{"compound": "the gas-phase dissociative ionization e⁻ + FeCl(CO) → Fe(CO) + Cl⁺ + 2 e⁻", "method": "ωB97M-V//ωB97X-D3(BJ)", "remark": "not checked against measurements; a ground state's spin is unsure", "thermodynamic threshold (T = 0 K) [eV]": 17.97}
{"compound": "the aqueous cleavage of the Ge-Si bond of GeH2-Si on an edge of a ten-atom cage cut from silicon and capped with H, as on a (100) face, with Si elsewhere (a cluster model of SiGe) by HF", "system": "3 further explicit waters, etchant at 1 mol/L, direct path with no adduct", "method": "PBE0-D3(BJ)/SMD//B3LYP-D4", "remark": "this method missed its lab check; ωB97M-V's barriers for Ge and SiGe are far above those from measured etch rates", "Δ‡G at 25 °C (greatest increase from the reactants or any preceding local minimum) [kJ/mol]": 176.5, "decadic logarithm of the Eyring–Polanyi rate per bond in s⁻¹ at 25 °C with etchant at 1 mol dm⁻³": -18.1}
{"compound": "the gas-phase reaction GeH3(NEtMe) → GeH2(NEtMe) + H", "method": "a collision-limit estimate on CCSD(T)//PBE0-D3(BJ)", "remark": "not checked against measurements", "upper-limit estimate of log10(k∞ / s⁻¹) at T = 200 °C": -20.4, "upper-limit estimate of log10(k∞ / s⁻¹) at T = 300 °C": -13.9, "upper-limit estimate of log10(k∞ / s⁻¹) at T = 400 °C": -9.3}
{"compound": "isolated slab with 6 metal-atom layers built from bulk P21/c ZrO₂ in the (100) orientation", "system": "HCl coverage of 2 per 28 Å² on each side", "method": "r2SCAN+rVV10", "remark": "not checked against measurements; rough", "ΔE(S→T) [eV]": 4.4}
{"compound": "polar orthorhombic (Pca21) HfO2 with Ti on 6.25% of the cation sites", "system": "(001) film at -2% biaxial strain, one quasi-random Hf30Ti2O64 cell, single domain, axis 1 the long one and 3 along the polarization as counted from fluorite", "method": "DFT (r2SCAN)", "remark": "not checked against measurements", "stiffness coefficient C11 [GPa]": 458, "stiffness coefficient C22 [GPa]": 424, "stiffness coefficient C33 [GPa]": 436, "stiffness coefficient C23 [GPa]": 152, "stiffness coefficient C13 [GPa]": 134, "stiffness coefficient C12 [GPa]": 192}
{"compound": "β-gallium oxide", "system": "carbon substituting for oxygen, charge -1, at a 3-fold site of O, Cs symmetry, local vibrational mode: the highest of 2", "method": "DFT (r2SCAN)", "mode kinetic energy fraction on the defect C": 0.90, "mode KE fraction on one Ga (1.90 Å from defect C)": 0.04}
{"compound": "solute Zr at a Σ = 3 (110) twist boundary in BCC Mo", "system": "0.84 nm² per solute atom", "method": "DFT (PBEsol)", "remark": "only its sign in r2SCAN was checked against measurements", "Rice-Wang change in cleavage work per impurity atom (negative when embrittling), impurity at its minimum-energy site on either cleaved surface [eV]": -1.04}
{"compound": "ordinary-density a-SiO₂ constructed with a bond-switching algorithm", "system": "reaction Si-O + H2O → Si-OH + H-O of one molecule with one Si-O bond, after reaction at a typical 1.6 Å bond between the Si under attack (4 O neighbors) and the leaving O (2 Si neighbors, bond angle 156°)", "method": "r2SCAN+rVV10", "remark": "the glass is a bond-switching model", "net Bader charge of the silicon atom under attack [e]": 3.26, "AIM charge on the departing oxygen atom [e]": -1.44, "Bader charge q of the O from the incoming molecule [e]": -1.45, "Bader charge of the transferred hydrogen [e]": 0.65}
{"compound": "an adlayer of Me-amd on Al/Rh-terminated RhAl(110)", "system": "1.77 nm² cell, Me-amd: N,N'-dimethylacetamidinate", "method": "r2SCAN+rVV10//rev-vdW-DF2", "remark": "not checked against measurements", "average formation energy per adsorbate at a coverage of 4.0 nm⁻², relative to gas-phase CH₄, NH₃ and H₂ [eV]": 4.08}
{"compound": "beta-silicon nitride", "system": "defect pair of germanium substituting for silicon and an interstitial hydrogen atom, charge +1, C1 symmetry, local vibrational mode: the highest of 4, mainly a stretch of N-H", "method": "HSE06 at r2SCAN's lattice", "remark": "rough, as the stretch pulls hard on its neighbours", "harmonic frequency ω [cm^-1]": 2557}
{"compound": "gas-phase dissociative ionization e⁻ + GeCl2(OiPr) → GeCl(OiPr)⁺ + Cl + 2 e⁻", "method": "B2GP-PLYP-D3(BJ)//ωB97X-D3(BJ)", "remark": "not checked against measurements", "thermodynamic threshold (T = 0 K) [eV]": 11.17}
{"compound": "clean (111) surface of copper", "system": "H2 adsorbed on a full inhibitor layer of pyrrole (bound by pyrrole → C4H4N* + ½ H2; 4.0 per nm²), in-plane cell area 1.48 nm²", "method": "r2SCAN+rVV10", "change in the cell's dipole moment on adsorption (positive if its positive end points outward) [e Å]": -0.01, "work function change upon adsorption [eV]": 0.01, "zero-point energy (ZPE) contribution to the adsorption energy [eV]": 0.04, "entropy change upon adsorption within the harmonic approximation, T = 250 °C, p = 1 bar [J/(mol K)]": -58}
{"compound": "transition state for the gas-phase ligand-exchange reaction MoO₂Cl₂ + Al(C₂H₅)₃ → MoO₂(C₂H₅)Cl + Al(C₂H₅)₂Cl", "system": "singlet-state reaction", "method": "ωB97X-D3(BJ)", "modulus of the imaginary frequency ω‡ [cm^-1]": 73, "length of the additional O-Al bond between the two reactants [Å]": 2.02, "Mayer bond order of the additional O–Al bond between the two reactants": 0.34, "Hirshfeld charge of the first reactant fragment [e]": 0.21}
{"compound": "Si(100)-(2×1) with Cl-Si-Si-Cl surface dimers (one Cl per dimer atom)", "system": "reaction Ge2H6 → GeH2(GeH3)* + H* (opening one of the surface's Si-Si bonds), supercell area 1.18 nm², p_gas = 10 Pa", "method": "transition-state theory on ωB97M-V//r2SCAN+rVV10", "remark": "r2SCAN+rVV10 missed its lab check on sticking probabilities; a lower path may exist; the product can fall back, so it assumes a further step that takes 1 s; with estimated vibrations", "log10(r_net / s⁻¹) per site at 150 °C, competing reactions neglected": -24.5, "log10(r_net / s⁻¹) per site at 250 °C, competing reactions neglected": -19.8, "log10(r_net / s⁻¹) per site at 350 °C, competing reactions neglected": -16.7, "log10(r_net / s⁻¹) per site at 450 °C, competing reactions neglected": -15.8}
{"compound": "acid-assisted hydrolytic rupture of the Si–F bond in SiH(SiH₃)₂–F (a cluster mimicking halogen-etched silicon) by the H₃O⁺ ion in aqueous media", "system": "3 additional explicit water molecules, 1 M etchant, associative mechanism", "method": "B3LYP-D4/C-PCM", "remark": "this method missed its lab check; probably too high, as the hydronium must stay beside the bond", "rise in G at 25 °C evaluated between the same two points as the ωB97M-V barrier [kJ/mol]": 91.2}
{"compound": "amorphous Al₂O₃ with 7.2×10¹⁴ F atoms/cm²", "system": "reaction Al(C2H5)* + F* + Zn(C2H5)2(g) → Al(C2H5)2* + ZnF(C2H5)(g) at a top Al atom (originally bonded to 2 O and 2 F), 1.11 nm² slab cell", "method": "rev-vdW-DF2//r2SCAN+rVV10", "remark": "not checked against measurements; a state may be metastable; one patch of a glass that a learned potential made; the surface is metastable, as it has a lower form", "reaction energy of the ligand uptake step [eV]": 1.03}
{"compound": "the reaction CCHCHCC* → CHCHC* + C2* on Al/Sc-terminated Al3Sc(111)", "method": "rev-vdW-DF2", "remark": "this method missed its lab check; the surface itself rearranges", "Ea from the adsorbed reactant [eV]": 0.94}
{"compound": "amorphous InGaZnO4", "system": "Ga atom (bonded to 4 O at 1.83 to 1.89 Å), defect-free, quenched sample 6", "method": "DFT (r2SCAN)", "remark": "such values missed their lab check; a learned potential made the glass", "C_Q(⁷¹Ga) [MHz]": 15.8, "quadrupolar asymmetry parameter ηQ": 0.19}
{"compound": "palladium silicide", "space_group": "P6̄2m, No. 189", "system": "interstitial fluorine atom, lowest-energy site, F coordinated by 1 Si, relative to gas-phase F₂", "method": "PBEsol on rescaled r2SCAN geometries", "remark": "not checked against measurements", "heat of solution without zero-point correction [eV]": -0.68, "solution energy including r2SCAN zero-point energy [eV]": -0.66}
{"compound": "tantalum", "space_group": "Im3̄m, No. 229", "system": "vacancy-mediated silicon diffusion, Ta-site substitutional–vacancy pair, vacancy also on the Ta site", "method": "RPBE on r2SCAN geometries", "remark": "the same calculation in r2SCAN missed its lab check on differences between solutes", "activation energy of diffusion with equilibrium vacancies [eV]": 3.26, "activation energy of diffusion at a fixed vacancy concentration [eV]": 0.31}
{"compound": "gas-phase reaction BMe2(Me-amd) → BMe(Me-amd) + Me", "system": "Me-amd: N,N'-dimethylacetamidinato", "method": "a collision-limit estimate on ωB97M-V//PBE0-D3(BJ)", "remark": "not checked against measurements", "upper-limit estimate of log10(k∞ / s⁻¹) at T = 200 °C": -18.5, "upper-limit estimate of log10(k∞ / s⁻¹) at T = 300 °C": -12.0, "upper-limit estimate of log10(k∞ / s⁻¹) at T = 400 °C": -7.4}
{"compound": "SiO₂ on strained Si₀.₇₅Ge₀.₂₅(001) lattice-matched in plane to Si", "system": "Si atom (bonded to 4 O at 1.53 to 1.69 Å; 1.5 Å from the defect's centre; 4.0 Å into the amorphous SiO2 from the interface) at an O dangling bond (backed by one Si) (charge -1; 5.5 Å into the amorphous SiO2 from the interface) in a stack", "method": "hybrid DFT (HSE06)", "remark": "one small model of the interface; the alloy is an ordered stand-in", "ground-state intrinsic atomic orbital (IAO) charge on the silicon atom [e]": 1.72}
{"compound": "NH₃(ad) + Br(ad) → NH₂(ad) + HBr(ad) on TiSi₂(021) (C49 phase, Si termination, a < c < b)", "method": "harmonic transition-state theory on optB88-vdW//rev-vdW-DF2", "remark": "the same calculation in rev-vdW-DF2 missed its lab check on barriers", "log10 of the site-normalized forward rate constant in s⁻¹ at unit coverages, 200 °C": 3.1, "log10 of the site-normalized forward rate constant in s⁻¹ at unit coverages, 300 °C": 4.8, "log10 of the site-normalized forward rate constant in s⁻¹ at unit coverages, 400 °C": 6.1, "log10 of the reverse rate coefficient in s⁻¹ per surface site at 300 °C, for unit coverages of the reacting species": 8.9}
{"compound": "surface reaction CH₃C(CH₂)CH₃_ads → CH₃C(CH)CH₃_ads + H_ads on single-crystal Ru(0001)", "method": "harmonic transition-state theory on optB88-vdW//rev-vdW-DF2", "remark": "the same calculation in rev-vdW-DF2 missed its lab check on barriers", "log10 k_fwd (s⁻¹) at 200 °C": 11.0, "log10 k_fwd (s⁻¹) at 300 °C": 11.4, "log10 k_fwd (s⁻¹) at 400 °C": 11.7, "log10 of the reverse rate coefficient in s⁻¹ per surface site at 300 °C, for unit coverages of the reacting species": 7.8, "log₁₀ of the surface reaction probability per collision from the gas phase at 300 °C": 0.0}
{"compound": "one B atom replacing one Si atom 0.4 Å under the Si-terminated (101̄2) face of NbSi₂", "system": "B moves off-site on relaxation", "method": "r2SCAN+rVV10 on rescaled rev-vdW-DF2 geometries", "remark": "the same calculation in rev-vdW-DF2 missed its lab check on pure metals", "reaction energy of B-for-Si substitution by BH₃ gas, with 3/2 H₂(g) and solid Si as by-products [eV]": -0.26, "energy change on moving the impurity to this site from an equivalent site 4.1 Å below the surface [eV]": -1.00}
{"compound": "missing O atom near the interface of amorphous ZrO₂ with amorphous Al₂O₃", "system": "0.1 Å into the amorphous Al2O3 from interface 1, total charge 0, reaction: the O vacancy + H2 → 2 H on its cations", "method": "DFT (r2SCAN)", "remark": "one path at one site in one model; the start was held apart, and is no minimum; the H2 is bound to the site; a doubtful saddle; no saddle lies above both ends; not checked against measurements", "energy barrier from the initial state to the transition state [eV]": 0.00}
{"compound": "reaction Ir(MeCp)(chd)* + O* → Ir(cyclo[CH2CHCHCHCHCH])(MeCp)* + OH* on Ir(111)", "system": "chd: 1,3-cyclohexadiene", "method": "harmonic transition-state theory on rev-vdW-DF2", "remark": "this method missed its lab check on barriers", "log10 of the site-normalized forward rate constant in s⁻¹ at unit coverages, 200 °C": 1.0, "log10 of the site-normalized forward rate constant in s⁻¹ at unit coverages, 300 °C": 3.3, "log10 of the site-normalized forward rate constant in s⁻¹ at unit coverages, 400 °C": 4.9, "log10 of the reverse rate coefficient in s⁻¹ per surface site at 300 °C, for unit coverages of the reacting species": -17.8}
{"compound": "germanium", "space_group": "Fd3̄m, No. 227", "system": "As_Ge at the (111) intrinsic stacking fault, in the q = +1 charge state", "method": "r2SCAN (VASP)", "Bader charge of As at the site nearest the fault plane [e]": -0.4, "d_min(As–Ge) at the site closest to the fault plane [Å]": 2.506, "As off-site displacement (site nearest the fault plane) [Å]": 0.00, "net atomic charge of As from Bader analysis, far from the fault [e]": -0.4, "shortest As–Ge bond length far from the fault [Å]": 2.506, "off-center displacement of As far from the fault [Å]": 0.00}
{"compound": "Mn substituting for Cu at the (211) twin boundary in θ-CuAl2", "system": "2.71 solute atoms/nm²", "method": "DFT (PBEsol)", "remark": "may include another fault beside the boundary; the functionals differ on the solute's moment", "magnetic moment at the Mn solute site [μB]": 1.55}
{"compound": "the aqueous cleavage of the Si-O bond of Si(OH)3-OSiH3 (a cluster model of SiO2) by H2PO4⁻", "system": "3 further explicit waters, etchant at 1 mol/L, associative path", "method": "PBE0-D3(BJ)/SMD//B3LYP-D4", "remark": "this method missed its lab check; in ωB97M-V/SMD it lies below a neighboring minimum, so is no barrier from that side", "free energy of the third transition state (Si-O bond breaking) with respect to the isolated reactants at 25 °C [kJ/mol]": 63.8}
{"compound": "amorphous In-Ga-Zn-O (In:Ga:Zn = 2:1:2)", "system": "O atom (bonded to 4 In at 2.11 to 2.28 Å), pristine, quenched model 2", "method": "r2SCAN with semicore states", "remark": "such values missed their lab check; a learned potential made the glass", "¹⁷O QCC (C_Q) [MHz]": -1.57}
{"compound": "an adatom of Ge on free-standing monolayer 2H-WSe2", "method": "rev-vdW-DF2", "remark": "not checked against measurements", "formation energy when neutral (from diamond-structure Ge) [eV]": 2.74}